DFT results

HSE06 predicts that an interstitial F atom next to F substituting for O in bixbyite In₂O₃ (space group Ia3̄) (charge +1, spin 1/2, about C1 symmetry, nucleus: In with 6 O at 2.09 to 2.22 Å, 2.09 Å from the atom with the most spin) (remark: the isotropic part lacks core polarization) has a smallest-magnitude principal component of the indium-115 hyperfine interaction of -283 MHz, an intermediate-magnitude principal value of the ¹¹⁵In hyperfine tensor of -295 MHz and an A(¹¹⁵In) principal value (largest in magnitude) of -307 MHz. HSE06 predicts that an In vacancy defect next to a Ga antisite on the Zn site in InGaZnO₄ (space group P2/m) (Ga and Zn ordered in rows, charge -1, spin 1/2, on the In site with 6 O at a mean 2.19 Å, about Cs symmetry, nucleus: In with 6 O at 2.15 to 2.21 Å, 3.83 Å from the atom with the most spin) (remark: the isotropic part lacks core polarization) has a smallest-magnitude principal component of the indium-115 hyperfine interaction of -1.51 MHz, an intermediate-magnitude principal value of the ¹¹⁵In hyperfine tensor of -2.64 MHz and an A(¹¹⁵In) principal value (largest in magnitude) of -2.72 MHz. HSE06 predicts that a vacancy of In in zinc-blende InP (space group F-43m) (charge -2, spin 1/2, about C3v symmetry, nucleus: In with 4 P at 2.51 to 2.59 Å, 4.9 Å from the atom with the most spin, mean of 6 alike) (remark: the isotropic part lacks core polarization) has a smallest-magnitude principal component of the indium-115 hyperfine interaction of -7.11 MHz, an intermediate-magnitude principal value of the ¹¹⁵In hyperfine tensor of -7.52 MHz and an A(¹¹⁵In) principal value (largest in magnitude) of -7.89 MHz.